Calculated properties

Compound  Symmetry  System  Method  Remark  Result
low-density non-crystalline InGaZnO4 (mass density 5.24 g/cm³)  -  O atom (bonded to 2 In and 2 Zn; 3.82 Å from the defect) at an O vacancy (charge 0; the missing O was bonded to 1 In, 1 Ga and 1 Zn; nearest metals Ga at 1.5 Å, In at 1.9 Å, Zn at 3.0 Å, Zn at 3.4 Å and Zn at 3.7 Å)  r2SCAN meta-GGA  such values missed their lab check; a learned potential made the glass  oxygen-17 quadrupolar coupling C_Q 3.55 MHz; EFG asymmetry parameter η 0.62
elemental ruthenium(30-32)  P6_3/mmc, no. 194  non-reconstructed, misoriented from (10-11), terraces capped by a narrowly spaced plane pair, second most energetically favorable edge termination at the PBEsol level, its lowest-coordination site being Ru with 6 nearest neighbors  RPBE on rescaled PBEsol geometries  not checked against measurements  surface energy σ 2.93 J m⁻²
2×1-reconstructed clean Ge(001)  -  reaction Si3H8(g) → SiH(SiH3)2* + H* (dissociative adsorption) at neighbouring atoms of two dimers in one row (bare Ge and bare Ge), surface cell area 2.56 nm²  transition-state theory on HSE06-D3(BJ)//r2SCAN+rVV10  r2SCAN+rVV10 missed its lab check on barriers  decadic logarithm of the rate per available site in 1/s, from the gas phase over the barrier, at 1 Torr and 300 °C 2.4; decadic logarithm of the rate per available site in 1/s, from the gas phase over the barrier, at 1 Torr and 400 °C 2.0; decadic logarithm of the rate per available site in 1/s, from the gas phase over the barrier, at 1 Torr and 500 °C 1.8; log10 of the rate constant in s⁻¹ from the adsorbed state at 300 °C 5.7; log10 of the rate constant in s⁻¹ from the adsorbed state at 400 °C 6.7; log10 of the rate constant in s⁻¹ from the adsorbed state at 500 °C 7.4
Mo(110) + 10.7 S/nm² (adsorbed on the bare surface)  -  surface unit cell of 0.84 nm²  r2SCAN+rVV10  from a provisional projection  S-Mo ICOHP (avg.), added S attached to 3 Mo -3.33 eV; avg. S-Mo bond order from ICOBI, added S on 3 Mo 0.59
(Y, F) co-substituted perovskite BaTiO3 (1 Y on Ti sites and 1 F on O sites per 8 formula units)  -  minimum-energy configuration among those sampled, fully optimized, P1 symmetry, a ≤ b ≤ c in pseudocubic notation, monodomain, clamped-cell response at 0 K  r2SCAN+rVV10 with PBEsol's Born charges and ε∞  this method missed its lab check; the cell is polar, so this may be a frozen ferroelectric's response  avg. static dielectric constant κ 30.6; static dielectric constant along a 32.8; b-axis static dielectric constant 28.3; static k value in the c direction 30.7
polar orthorhombic (Pca21) Hf0.5Zr0.5O2 with Ca on 6.25% of the cation sites and W on 6.25% of the cation sites  -  stress-free, one Hf14Zr14Ca2W2O64 SQS, homogeneous ferroelectric reversal, oxygen shifting across the cation planes via the Pbcm phase  r2SCAN+rVV10  -  mean distance moved by the anions relative to the cations 0.703 Å; mean effective charge of an anion over its switching displacement -2.02 e
β-Si3N4(0001) with 6.0 × 10¹⁴ cm⁻² OH and 6.0 × 10¹⁴ cm⁻² NH  -  reaction O-H* + HfCp2Me2 → O-Hf(C5H5)Me2* + CpH (HfCp2Me2 = bis(cyclopentadienyl)dimethylhafnium), 1.50 nm² surface unit cell  ωB97M-V//r2SCAN+rVV10  r2SCAN+rVV10 missed its lab check on barriers; the slab has a lower form  reaction barrier from the adsorbed state 1.84 eV; ΔE_TS (vs. separated reactants) 1.07 eV
antipolar orthorhombic (Pbca) Hf0.5Zr0.5O2 with Ga on 3.12% of the cation sites and F on 1.56% of the anion sites  -  stress-free, one quasi-random Zr16Hf15GaO63F cell  r2SCAN meta-GGA  not checked against measurements  minimum pseudocubic lattice parameter 5.022 Å; intermediate axis length of the pseudocubic unit cell 5.075 Å; length of the longest pseudocubic cell edge 5.245 Å
monoclinic (P21/c) ZrO2 with Mo on 6.25% of the cation sites and compensating vacancies on 3.12% of the cation sites  -  stress-free, one quasi-random Zr29Mo2O64 cell  HSE06 on r2SCAN+rVV10 geometries  not checked against measurements  energy relative to the polar orthorhombic Pca2_1 phase -58.6 meV per formula unit
In-Zn-O in the amorphous phase (In:Zn at. ratio 2:1)  -  In atom (bonded to 6 O; 3.46 Å from the defect) at an O vacancy holding one H (charge +1; as H on metal; the missing O was bonded to 3 In; nearest metals In at 1.8 Å, In at 2.1 Å, In at 3.5 Å, In at 3.6 Å and In at 3.6 Å)  r2SCAN meta-GGA  such values missed their lab check, which had only other elements; a learned potential made the glass; includes a lasting rearrangement of the glass  C_Q(¹¹⁵In) -252 MHz; EFG asymmetry parameter η 0.20
zero-bias MIM junction of FE Hf0.5Zr0.5O2(111) (Pca2_1) with Ru(0001) on both sides  -  6 cation planes thick, ordered alloy, hcp Ru strained to fit the film, abrupt single-domain model, polarization counted from cubic fluorite, polarized from bottom to top, with one O vacancy just under cation plane 2 from the bottom (by its place in the cubic fluorite), on a site that is threefold in the bulk, one per 45 Å², neutral cell  RPBE on r2SCAN+rVV10 geometries  not checked against measurements; the defect is spread over several sites  formation energy of a vacancy with respect to O2 at 0 K, without correction 4.31 eV
adsorbed CF2 on TMS-capped α-cristobalite SiO2(101), 2.4 O-TMS/nm² and 2.4 OH/nm²  -  undissociated, 0.61 molecules/nm²  RPBE-D3//r2SCAN+rVV10  not checked against measurements; one of several forms of this termination; at best metastable, as a reacted form is lower in r2SCAN+rVV10  energy of adsorption, negative when adsorption is favorable -0.24 eV
gaseous GaBr2I⁺  -  doublet, cation of: dibromoiodogallium  ωB97X-D3(BJ)  -  charge on the Ga atom from Hirshfeld population analysis (HPA) 0.52 e; minimum Hirshfeld atomic charge q(Br) 0.04 e; max. Hirshfeld charge on one Br atom 0.09 e; charge on the I atom from Hirshfeld population analysis (HPA) 0.36 e; Hirshfeld atomic spin population of gallium 0.01; lowest Hirshfeld spin population on a single Br atom 0.00
NF3-adsorbed hydroxylated anatase TiO2 (001) surface, 4.7 terminal OH groups/nm²  -  coverage 0.78 per nm², reacted: split into NO (with O from the surface, unbound) and 3 × F (on Ti), 3 F-N bonds opened  r2SCAN+rVV10  not checked against measurements; the real surface's reconstruction is left out; other products may be lower  reactive adsorption energy from the gas (negative if exothermic) -4.58 eV
P42/nmc tetragonal Hf0.5Zr0.5O2, Sr on 3.12% of cation sites, compensating O vacancies on 1.56% of O sites  -  polar-phase (111) in-plane lattice, ε_∥ = +2%, this phase in its lowest-energy epitaxial orientation, single quasirandom Zr16Hf15SrO63 supercell  GGA-PBEsol  not checked against measurements; the tetragonal cell is distorted, and is tetragonal only on average  minimum pseudocubic lattice parameter 5.099 Å; intermediate axis length of the pseudocubic unit cell 5.109 Å; length of the longest pseudocubic cell edge 5.215 Å
gaseous ZnMe2(NH3)⁺  -  doublet, cation of: amminedimethylzinc  ωB97X-D3(BJ)  -  charge on the Zn atom from Hirshfeld population analysis (HPA) 0.56 e; least positive partial charge on a single methyl ligand from Hirshfeld population analysis -0.07 e; most positive Hirshfeld ligand charge q(CH3) 0.14 e; q_Hirshfeld(NH3) 0.36 e; Hirshfeld atomic spin population of zinc 0.13; minimum Hirshfeld spin population on a single methyl ligand 0.18
gaseous TaCl4(SMe)  -  -  PBE0-D3(BJ)  -  dipole moment of the molecule, μ 2.14 D; orbital energy of the HOMO -7.93 eV; calculated HOMO–LUMO gap 4.43 eV; ZPVE 117.4 kJ mol⁻¹; standard molar entropy S°_m(298 K) 453 J/(mol K); harmonic frequency of the strongest IR band 368 cm⁻¹
one Mg atom on free-standing single-layer h-BN with a tetravacancy (one N and its three neighbours) having 6 H-terminated rim atoms, one H each  -  -  HSE06+rVV10 on r2SCAN+rVV10 geometries  the same calculation in r2SCAN+rVV10 missed its lab check  E_b at the lowest-energy site, relative to the free atom (positive = bound) 0.21 eV; transition-state energy relative to the isolated atom, for passage through the sheet 1.70 eV; lowest-energy-site energy with respect to an adatom on the pristine monolayer -0.05 eV; transition-state energy for passing through the sheet, relative to an adatom on the pristine sheet 1.86 eV
amorphous In-Ga oxide (In:Ga = 3:1)  -  In atom (bonded to 6 O; 3.92 Å from the defect) at interstitial H (charge +1; as a hydroxyl; nearest metals In at 2.6 Å, In at 2.7 Å, In at 2.8 Å, Ga at 2.9 Å and In at 3.5 Å)  HSE06 on r2SCAN geometries  such values missed their lab check, which had only other elements; a learned potential made the glass; the sign means little, as η is near 1  C_Q(¹¹⁵In) 174 MHz
YCBr  C2/m, no. 12  crystal structure from r2SCAN, cell edges b, a, c in order of increasing length  HSE06 + Boltzmann transport with a constant mean free path  the same calculation in r2SCAN missed its lab check; without dispersion, so weakly bound layers or chains may lie too far apart; so anisotropic that a polycrystal's value can lie far from the mean; numerically unsure, as it hardly conducts in one direction  direction-averaged ordinary low-field Hall coefficient R_H at 295 K (negative for electrons) -5.89 ×10⁻¹⁰ m³/C
the intermediate in the aqueous cleavage of the Si-F bond of SiH2(SiH3)-F (a cluster model of silicon after a halogen's etch) by acid hydrolysis with H3O⁺  -  3 further explicit waters, etchant at 1 mol/L, associative path; at this point: adduct  B3LYP-D4/C-PCM  -  distance between the central Si and the leaving F 1.678 Å; length of the new Si-O bond 2.397 Å; angle subtended at the central atom by the added group and the leaving group 175 deg
gas-phase DEA reaction SiH(OH) + e⁻ → Si(OH) + H⁻  -  -  ωB97M-V//ωB97X-D3(BJ)  not checked against measurements  E_th (thermochemical, 0 K) 2.41 eV
SiH2I2 adsorbed on the Co/Si-terminated CoSi(100) surface  -  -  detailed balance with unit sticking on optB88-vdW//rev-vdW-DF2  the same calculation in rev-vdW-DF2 missed its lab check on binding energies; an adsorbate has partly split; some starts fell apart, so it may be short-lived  desorption rate constant at 200 °C, log10(k/s⁻¹) -8.0; desorption rate constant at 300 °C, log10(k/s⁻¹) -3.7; desorption rate constant at 400 °C, log10(k/s⁻¹) -0.7
amorphous In-Ga-Zn oxide (In:Ga:Zn = 10:1:1)  -  O atom (bonded to 4 In; 2.75 Å from the defect) at an O vacancy holding two H (charge +2; as one H on metal and a hydroxyl; the missing O was bonded to 4 In; nearest metals In at 2.1 Å, In at 2.2 Å, In at 2.3 Å, In at 2.3 Å and In at 3.4 Å)  r2SCAN meta-GGA  not checked against measurements; a learned potential made the glass; without the cell's charged background, about 0.2 eV higher per unit of positive charge; with the core hole its sign may differ  initial-state O 1s core-level shift (CLS) from the mean O binding energy in the defect-free film 0.34 eV; O 1s binding energy shift in the initial-state approximation, relative to the same atom without the defect 0.34 eV
AlH3 adsorbate on W(110)  -  -  detailed balance with unit sticking on RPBE//rev-vdW-DF2  the same calculation in rev-vdW-DF2 missed its lab check on binding energies  desorption rate constant at 200 °C, log10(k/s⁻¹) -15.6; desorption rate constant at 300 °C, log10(k/s⁻¹) -10.1; desorption rate constant at 400 °C, log10(k/s⁻¹) -6.3
Ru adatom on freestanding pristine 1H-WSe2 monolayer, biaxially stretched by 2%  -  -  rev-vdW-DF2 on r2SCAN+rVV10 geometries  not checked against measurements; a trap on the path costs more to leave  penetration barrier through the sheet from the landing site 0.52 eV
c-elemental silicon  -  complex of the H interstitial and a Sn substitutional, spin-1/2 defect with charge 0 in a roughly C_3v configuration  HSE06 hybrid DFT  this charge is never the stable one; sensitive to the k-mesh  total spin population on the H atoms 0.08 electrons; total spin population on the Si atoms 0.63 electrons; total spin population on the Sn atoms 0.29 electrons
freestanding ZrO2 membrane with (101) faces and 7 cation layers, derived from the monoclinic P21/c polymorph  -  pristine surface  LDA on r2SCAN+rVV10 geometries  not checked against measurements  surface energy σ (mean of both faces) 1.86 J m⁻²; total energy relative to the bulk m-phase (P21/c) 688.6 meV per cation; magnitude of the vacuum potential step across the slab 0.00 eV
aqueous cleavage of the In-O bond of [In(OH)3-OSi(OH)3]⁻ (a cluster model of a silicate of In) by acid hydrolysis with H3O⁺  -  hydrolysis reaction, 3 additional explicit waters, etchant concentration 1 mol/L  PBE0-D3(BJ)/SMD//B3LYP-D4  this method missed its lab check; the change with temperature is unreliable; the metal has fewer neighbors than in many solids, so may react far more easily than its film; the metal may hold too few waters; ωB97M-V's barriers on metals are below measured ones; forms with a further bridge, which can be much lower, were left out  log10 of the per-bond transition state theory rate in s⁻¹ at 80 °C in 1 M etchant 7.8; log10 of the per-bond transition state theory rate in s⁻¹ at 160 °C in 1 M etchant 8.6
amorphous mixed oxide of indium, gallium and zinc in the atomic proportions 1:1:4  -  O atom (neighbours Ga at 1.89 Å (which has 4 O), Zn at 1.99 Å (4 O), Zn at 2.02 Å (4 O), In at 2.34 Å (5 O); 2.91 Å from the defect) at an O vacancy (charge +1; the missing O was bonded to 1 In, 1 Ga and 1 Zn; nearest metals In at 1.9 Å, Zn at 2.2 Å, Ga at 2.8 Å, Zn at 3.1 Å and Zn at 3.3 Å)  LAK on r2SCAN geometries  not checked against measurements; a learned potential made the glass; it may ionize in a larger cell; this form is never the stable one in HSE06  A_iso(¹⁷O) -109 MHz; principal ¹⁷O hyperfine coupling constant of smallest magnitude -103 MHz; intermediate-magnitude principal value of the ¹⁷O hyperfine tensor -103 MHz; ¹⁷O hyperfine coupling A_zz (largest-magnitude principal value) -122 MHz
amorphous In-Ga-Zn oxide (In:Ga:Zn = 4:1:1)  -  O atom (bonded to 3 In and 1 Ga at 1.87 to 2.28 Å), defect-free, quenched sample 2  HSE06 on r2SCAN geometries  such values missed their lab check; a learned potential made the glass  oxygen-17 quadrupolar coupling C_Q 3.65 MHz
undercoordinated Si atom with three Si neighbours near the interface of a ZrO2/SiO2 stack on Si(001)  -  0.7 Å into the Si from interface 4, the lower (001) face of Si against SiO2, Fermi level at the VBM of Si, against H2 molecules  r2SCAN meta-GGA  one site in one model; not checked against measurements  formation energy relative to the H-passivated site (q = 0) 0.98 eV; formation energy relative to the H-passivated site (q = -1) 1.52 eV